Calculated properties

CdZn3Te4 in Pmm2, neutral Te vacancy (next to 2 Cd and 2 Zn), 32-atom cell by DFT (r2SCAN) => average outward movement of the atoms coordinating the defect site -0.158 Å, maximum host-atom displacement 0.856 Å
(010)-oriented Zr2Ta3Si4 surface in P21/c, no. 14, 10.2 Å film by DFT (r2SCAN) => density of states within about 0.2 eV of the Fermi energy 0.471 states/eV per atom
(10-11)-oriented μ-Nb6Ni7 surface, 12.4 Å film by hybrid DFT (HSE06) (remark: doubtful: it includes the strain energy of another functional's geometry) => specific surface energy 2.6 J/m2
Fr2KCl3 in P-3m1, no. 164 by PET-MAD-S 1.6 (machine-learned potential) => atomic volume 40 Å³/atom